Calculated properties

Crystal & System & Method & Remark & Result \\
\hline
uncovered (0001) face of ruthenium & C atom (bonded to H and 2 C, and to 2 Ru of the surface; one of 2 alike) of intact adsorbed (2,4-dimethylpentadienyl)(ethylcyclopentadienyl)ruthenium, coverage = 0.99/nm2 & PBEsol ΔSCF on r²SCAN+rVV10 geometries & not checked against measurements; partly dissociated, with a bond stretched by over 18% & core-level C 1s binding-energy shift (relative to C bonded to H, 2 C and Ru in gaseous Ru(EtCp)(dmpd), 1.43, 1.43 and 2.20 Å from its heavy neighbours, after adding the adsorbate-free surface's work function) -0.05 eV \\
silanol-terminated SiO$_2$ (α-cristobalite, (101) face) with 4.9 single ≡Si–OH sites per nm² & C atom (bonded to 3 H and C) of intact adsorbed AlH3(NEtMe2), coverage = 0.61/nm2 & PBEsol ΔSCF on r²SCAN+rVV10 geometries & not checked against measurements & core-level C 1s binding-energy shift (relative to C bonded to 3 H and C in gaseous AlH3(NEtMe2)) -0.65 eV \\
uncovered (110) face of molybdenum & C atom (in C2H6N; bonded to 3 H and N; one of 2 alike) of the adsorbed product of the step Hf(NMe2)4 → Hf(NMe2)3* + NMe2*, coverage = 0.89/nm2 & r²SCAN ΔSCF on r²SCAN+rVV10 geometries & not checked against measurements; the product may have lower forms & C 1s core-level shift relative to C bonded to 3 H and N in gas-phase Hf(NMe2)4 (adsorbate-free surface's work function added) -0.90 eV; initial-state contribution to the C 1s core-level shift relative to C bonded to 3 H and N in gas-phase Hf(NMe2)4, with the work function of the adsorbate-free surface added 1.54 eV; final-state (screening) part of the C 1s shift (relative to C bonded to 3 H and N in gaseous Hf(NMe2)4, after adding the adsorbate-free surface's work function) -2.44 eV \\
bare ($\bar{1}$11) surface of monoclinic HfO$_2$ & C atom (in C4H10N; bonded to 3 H and C; one of 3 alike) of reacted SiH2(NHtBu)2 (split into C4H12NSi (on Hf and O) and C4H10N (on Hf)), coverage = 0.76/nm2 & HSE06 ΔSCF on r²SCAN+rVV10 geometries & not checked against measurements; other products may be lower & core-level C 1s binding-energy shift (relative to C bonded to 3 H and C in gaseous SiH2(NHtBu)2) -0.20 eV \\